Simulation summary

Q: What does DFT-r2SCAN give for Hf3Cu8 [Pnma]?
A: The electrons per atom (filled shells, Hf 5d) is 3.3, the band centre from the Fermi level (filled shells, Hf 5d) is -2.49 eV, the electrons per atom (filled shells, Cu 3d) is 9.7 and the band centre from the Fermi level (filled shells, Cu 3d) is -3.47 eV.

Task: estimate the r2SCAN+U+rVV10 result for tetragonal Cs2KCr2Br7 [I4/mmm].
Answer: electrons per atom (filled shells, Br 4p) 5.6 and band centre from the Fermi level (filled shells, Br 4p) -3.36 eV

Q: What does DFT-r2SCAN give for orthorhombic ZrTiZnN [Cmcm]?
A: The electrons per atom (filled shells, N 2p) is 4.1 and the band centre from the Fermi level (filled shells, N 2p) is -5.40 eV.

Q: What does DFT-r2SCAN give for orthorhombic AgPtSbS3 [P212121]?
A: The electrons per atom (filled shells, Sb 5p) is 2.4, the electrons per atom (filled shells, S 3p) is 4.6 and the band centre from the valence band top (filled shells, S 3p) is -3.73 eV.

Q: What does DFT-r2SCAN give for tetragonal LaZr4Zn5 [P4/mmm]?
A: The electrons per atom (filled shells, Zn 3d) is 9.9 and the band centre from the Fermi level (filled shells, Zn 3d) is -7.24 eV.

Q: What does DFT-r2SCAN give for AgGa5 [P4/mmm]?
A: The electrons per atom (filled shells, Ag 4d) is 9.8, the band centre from the Fermi level (filled shells, Ag 4d) is -5.37 eV, the electrons per atom (filled shells, Ga 4s) is 1.2, the band centre from the Fermi level (filled shells, Ga 4s) is -5.42 eV, the electrons per atom (filled shells, Ga 4p) is 1.9 and the band centre from the Fermi level (filled shells, Ga 4p) is -4.46 eV.

Q: What does DFT-r2SCAN give for rhombohedral Ba6PdPt2Au [R3]?
A: The electrons per atom (filled shells, Au 5d) is 9.9 and the band centre from the Fermi level (filled shells, Au 5d) is -4.66 eV.

Q: What does DFT-r2SCAN give for cubic La5Ru3Ge2 [I213]?
A: The electrons per atom (filled shells, Ge 4s) is 1.4, the band centre from the Fermi level (filled shells, Ge 4s) is -8.77 eV, the electrons per atom (filled shells, Ge 4p) is 2.8 and the band centre from the Fermi level (filled shells, Ge 4p) is -2.78 eV.

Q: What does r2SCAN+U give for trigonal Na4Ce2Br9 [P-3c1]?
A: The electrons per atom (filled shells, Ce 5d) is 1.5, the electrons per atom (filled shells, Ce 4f) is 1.4, the band centre from the valence band top (filled shells, Ce 4f) is -0.92 eV, the electrons per atom (filled shells, Br 4p) is 5.5 and the band centre from the valence band top (filled shells, Br 4p) is -4.64 eV.

Task: estimate the DFT-r2SCAN result for tetragonal Y2PdGa7 [P4mm].
Answer: electrons per atom (filled shells, Ga 4p) 2.2 and band centre from the Fermi level (filled shells, Ga 4p) -3.99 eV

Q: What does DFT-r2SCAN give for rhombohedral Am2ON [R-3m]?
A: The electrons per atom (filled shells, Am 6d) is 1.3, the band centre from the Fermi level (filled shells, Am 6d) is -3.41 eV, the electrons per atom (filled shells, Am 5f) is 6.5, the band centre from the Fermi level (filled shells, Am 5f) is -0.76 eV, the electrons per atom (filled shells, O 2p) is 4.7 and the band centre from the Fermi level (filled shells, O 2p) is -5.04 eV.

Q: What does DFT-r2SCAN give for monoclinic ScPt2Al2 [P21/m]?
A: The electrons per atom (filled shells, Sc 3d) is 1.7, the band centre from the Fermi level (filled shells, Sc 3d) is -2.64 eV, the electrons per atom (filled shells, Pt 5d) is 9.0, the band centre from the Fermi level (filled shells, Pt 5d) is -4.08 eV, the electrons per atom (filled shells, Al 3p) is 2.3 and the band centre from the Fermi level (filled shells, Al 3p) is -3.72 eV.

Task: estimate the DFT-r2SCAN result for rhombohedral LaYMg2Ni8 [R3m].
Answer: electrons per atom (filled shells, La 5d) 3.1, band centre from the Fermi level (filled shells, La 5d) -2.65 eV, electrons per atom (filled shells, La 4f) 0.3, band centre from the Fermi level (filled shells, La 4f) -1.70 eV, electrons per atom (filled shells, Y 4d) 2.7 and band centre from the Fermi level (filled shells, Y 4d) -2.52 eV

Task: estimate the r2SCAN+U+rVV10 result for trigonal KCaCrCl6 [P-31c].
Answer: electrons per atom (filled shells, K 3p) 6.0, band centre from the valence band top (filled shells, K 3p) -11.18 eV, electrons per atom (filled shells, Cr 3d) 4.4, band centre from the valence band top (filled shells, Cr 3d) -1.83 eV, electrons per atom (filled shells, Cl 3p) 5.6 and band centre from the valence band top (filled shells, Cl 3p) -1.46 eV

Task: estimate the DFT-r2SCAN result for monoclinic Ag7TaS6 [Pc].
Answer: electrons per atom (filled shells, Ag 4d) 9.8, band centre from the valence band top (filled shells, Ag 4d) -3.57 eV, electrons per atom (filled shells, Ta 5d) 3.7, electrons per atom (filled shells, S 3p) 4.8 and band centre from the valence band top (filled shells, S 3p) -3.12 eV

Q: What does DFT-r2SCAN give for tetragonal Mg2Ga2Sn [P4/mbm]?
A: The electrons per atom (filled shells, Sn 5p) is 2.7 and the band centre from the Fermi level (filled shells, Sn 5p) is -3.22 eV.

Task: estimate the DFT-r2SCAN result for orthorhombic La2Pd2Pt [Immm].
Answer: electrons per atom (filled shells, Pt 5d) 9.0 and band centre from the Fermi level (filled shells, Pt 5d) -3.06 eV

Task: estimate the DFT-r2SCAN result for monoclinic LuNi2B2 [C2/c].
Answer: electrons per atom (filled shells, Lu 5d) 2.1, band centre from the Fermi level (filled shells, Lu 5d) -3.43 eV, electrons per atom (filled shells, Lu 4f) 14, band centre from the Fermi level (filled shells, Lu 4f) -4.80 eV, electrons per atom (filled shells, Ni 3d) 8.7 and band centre from the Fermi level (filled shells, Ni 3d) -2.84 eV

Q: What does DFT-r2SCAN give for ZrTi3Sb2As2 [P3m1]?
A: The electrons per atom (filled shells, Sb 5p) is 3.7, the band centre from the Fermi level (filled shells, Sb 5p) is -3.05 eV, the electrons per atom (filled shells, As 4s) is 1.5, the band centre from the Fermi level (filled shells, As 4s) is -11.93 eV, the electrons per atom (filled shells, As 4p) is 3.8 and the band centre from the Fermi level (filled shells, As 4p) is -3.96 eV.

Task: estimate the r2SCAN+rVV10 result for triclinic C13H13NO [P-1].
Answer: electrons per atom (filled shells, C 2p) 2.8, band centre from the valence band top (filled shells, C 2p) -4.80 eV, electrons per atom (filled shells, H 1s) 0.6, band centre from the valence band top (filled shells, H 1s) -5.90 eV, electrons per atom (filled shells, O 2p) 4.7 and band centre from the valence band top (filled shells, O 2p) -4.88 eV

Q: What does DFT-r2SCAN give for Ca4Th3UN8 [R-3m]?
A: The electrons per atom (filled shells, Th 6d) is 1.8, the band centre from the Fermi level (filled shells, Th 6d) is -3.67 eV, the electrons per atom (filled shells, Th 5f) is 0.6, the band centre from the Fermi level (filled shells, Th 5f) is -2.92 eV, the electrons per atom (filled shells, U 6d) is 1.9 and the band centre from the Fermi level (filled shells, U 6d) is -3.90 eV.

Q: What does DFT-r2SCAN give for hexagonal Ca5(O2)(PO4)3 [P63/m]?
A: The electrons per atom (filled shells, P 3p) is 1.0, the band centre from the Fermi level (filled shells, P 3p) is -6.13 eV, the electrons per atom (filled shells, O 2p) is 5.0 and the band centre from the Fermi level (filled shells, O 2p) is -3.93 eV.

Q: What does r2SCAN+U give for monoclinic KPuO4 [C2/c]?
A: The electrons per atom (filled shells, O 2p) is 4.4 and the band centre from the valence band top (filled shells, O 2p) is -2.16 eV.

Task: estimate the r2SCAN+U result for inverse spinel nickel aluminate [Imma].
Answer: electrons per atom (filled shells, Ni 3d) 8.2, band centre from the valence band top (filled shells, Ni 3d) -2.59 eV, electrons per atom (filled shells, Al 3p) 0.7, band centre from the valence band top (filled shells, Al 3p) -5.15 eV, electrons per atom (filled shells, O 2p) 5.2 and band centre from the valence band top (filled shells, O 2p) -3.92 eV

Task: estimate the DFT-r2SCAN result for orthorhombic Pd5Pt6In [Immm].
Answer: electrons per atom (filled shells, Pd 4d) 9.2, band centre from the Fermi level (filled shells, Pd 4d) -2.73 eV, electrons per atom (filled shells, Pt 5d) 9.0, band centre from the Fermi level (filled shells, Pt 5d) -3.03 eV, electrons per atom (filled shells, In 5s) 1.1 and band centre from the Fermi level (filled shells, In 5s) -6.95 eV

Task: estimate the DFT-r2SCAN result for trigonal La2Bi4O9 [P-3c1].
Answer: electrons per atom (filled shells, La 5d) 1.2, band centre from the valence band top (filled shells, La 5d) -3.34 eV, electrons per atom (filled shells, La 4f) 0.2, band centre from the valence band top (filled shells, La 4f) -2.28 eV, electrons per atom (filled shells, Bi 6s) 1.8 and band centre from the valence band top (filled shells, Bi 6s) -8.94 eV

Q: What does DFT-r2SCAN give for TaV2AuN [P4/mmm]?
A: The electrons per atom (filled shells, N 2p) is 4.2 and the band centre from the Fermi level (filled shells, N 2p) is -6.30 eV.

Q: What does DFT-r2SCAN give for tetragonal YMg [P4/nmm]?
A: The electrons per atom (filled shells, Y 4d) is 2.3 and the band centre from the Fermi level (filled shells, Y 4d) is -0.89 eV.

Task: estimate the DFT-r2SCAN result for Y5Ir2Ge [I4/mcm].
Answer: electrons per atom (filled shells, Y 4d) 2.0, band centre from the Fermi level (filled shells, Y 4d) -2.16 eV, electrons per atom (filled shells, Ir 5d) 8.1, band centre from the Fermi level (filled shells, Ir 5d) -2.71 eV, electrons per atom (filled shells, Ge 4s) 1.4 and band centre from the Fermi level (filled shells, Ge 4s) -8.33 eV

Task: estimate the r2SCAN+rVV10 result for monoclinic CsNaHgCl4 [P21/m].
Answer: electrons per atom (filled shells, Cs 5p) 6.0, band centre from the valence band top (filled shells, Cs 5p) -6.12 eV, electrons per atom (filled shells, Hg 5d) 10, band centre from the valence band top (filled shells, Hg 5d) -5.15 eV, electrons per atom (filled shells, Cl 3p) 5.7 and band centre from the valence band top (filled shells, Cl 3p) -1.13 eV

Q: What does DFT-r2SCAN give for rhombohedral ZrTa2Co9 [R-3m]?
A: The electrons per atom (filled shells, Zr 4d) is 3.2, the band centre from the Fermi level (filled shells, Zr 4d) is -2.76 eV, the electrons per atom (filled shells, Ta 5d) is 4.1, the band centre from the Fermi level (filled shells, Ta 5d) is -2.60 eV, the electrons per atom (filled shells, Co 3d) is 7.8 and the band centre from the Fermi level (filled shells, Co 3d) is -2.82 eV.

Task: estimate the DFT-r2SCAN result for tetragonal Sr2Cu3AuGa4 [P-4m2].
Answer: electrons per atom (filled shells, Cu 3d) 9.7, band centre from the Fermi level (filled shells, Cu 3d) -3.14 eV, electrons per atom (filled shells, Au 5d) 9.6, band centre from the Fermi level (filled shells, Au 5d) -5.14 eV, electrons per atom (filled shells, Ga 4s) 1.4 and band centre from the Fermi level (filled shells, Ga 4s) -6.17 eV